DFT results

Compound	Symmetry	Functional	Result
Au1 Hg2 Na8	C2/m	r2SCAN	N(E_F) with SOC 0.36 per eV per atom
Au3 Ba4 Pd1	Pmm2	r2SCAN	N(E_F) with SOC 0.67 per eV per atom
CaYPtCu	F-43m	r2SCAN	N(E_F) with SOC 0.53 per eV per atom; atomization energy per atom with SOC 4.43 eV atom⁻¹
Ge1 Mg4 Pt2 Si1	P-6m2	r2SCAN	N(E_F) with SOC 0.19 per eV per atom
In1 Rh2 Ta2	I4/mmm	r2SCAN	N(E_F) with SOC 0.72 per eV per atom
Ag4 Mg1 Sn1	Cmmm	r2SCAN	N(E_F) with SOC 0.26 per eV per atom
Co1 Cu1 Pt2	P4/mmm	r2SCAN	N(E_F) with SOC 0.64 per eV per atom; atomization energy per atom with SOC 4.86 eV atom⁻¹
Ir1 Ta3 V8	R3m	r2SCAN	N(E_F) with SOC 0.73 per eV per atom; atomization energy per atom with SOC 5.70 eV atom⁻¹
Mg8 Sn1	I4/mmm	r2SCAN	N(E_F) with SOC 0.38 per eV per atom
B6 Fe22 W1	F-43m	r2SCAN	N(E_F) with SOC 0.56 per eV per atom; atomization energy per atom with SOC 5.15 eV atom⁻¹
Bi2 Pd4 Sb2 Sr3	P-3m1	r²SCAN+rVV10	N(E_F) with SOC 0.40 per eV per atom
Cu3 Pt6 Ti1	P21/m	r2SCAN	N(E_F) with SOC 0.55 per eV per atom; atomization energy per atom with SOC 5.15 eV atom⁻¹
Ba3 Bi4 Zn2	C2/m	r²SCAN+rVV10	N(E_F) with SOC 0.36 per eV per atom
TiTa4S10	R3m	r²SCAN+rVV10	N(E_F) with SOC 0.52 per eV per atom; atomization energy per atom with SOC 5.70 eV atom⁻¹
In1 Ni2 Sn1	Pmmn	r2SCAN	N(E_F) with SOC 0.48 per eV per atom
Ag1 Au9 Mg2	P4/mmm	r2SCAN	N(E_F) with SOC 0.30 per eV per atom